Calculations on Cu2CoI4 (Fmm2) (+0.75% biaxial strain in the (001) plane) with r2SCAN yield a mean atomic volume of 31.0 Å³ per atom.
With MACE-MPA-0 (machine-learned potential), we obtain for BaGaO3 (No. 221) a compression modulus of 126 GPa.
Calculations on HfAu4 (I4/mmm) (on the lattice of NbAu4) with rMS-RPBEl yield a DOS within ~0.2 eV of E_F of 0.545 states/eV per atom.
Calculations on ScIn3S6 (R32) (R32 order with 50% unlike pairs) with PBEsol (remark: doubtful) yield a harmonic mean of the directional hole effective masses of 0.854 mₑ.
Calculations on Mn16PbGe (No. 12) with HSEsol yield a calculated energy band gap of 0.00 eV.
Calculations on CdTa2Mo (P4/mmm) with PBEsol yield a G_Hill of 77.13 GPa, an aggregate Young's modulus Y (VRH) of 202.1 GPa, a c11 of 306.8 GPa, a c12 of 133.0 GPa, a c13 of 143.2 GPa and a c33 of 190.7 GPa.
Calculations on SrNi3O4 (No. 123) with PBEsol yield a DOS within ~0.2 eV of E_F of 0.682 states/eV per atom and a largest atomic spin magnetic moment of 0.582 μ_B.
Calculations on Ba3SiN3 (No. 148) with PBEsol0 yield a calculated min. direct gap of 1.068 eV.
With r2SCAN0, we obtain for MnBiO4 (No. 141) (parallel spins) a largest atomic spin magnetic moment of 1.992 μ_B.
Calculations on C5H11NO2 (P21/c) (at 2 GPa) with DD-PBE0 yield a calculated min. direct gap of 9.749 eV.
With HSE06+BSE, we obtain for LaTaO4 (No. 88) (external pressure of 20 GPa) (remark: doubtful) a binding energy of the first direct exciton of 0.666 eV, a lowest bright exciton energy of 5.727 eV and a refractive index at λ = 589 nm from the Bethe–Salpeter equation of 2.205.
With HSE06, we obtain for CuZnHgBSe4 (I-4) (-0.5% uniaxial strain along [100]) an average electron effective mass of 0.13 mₑ.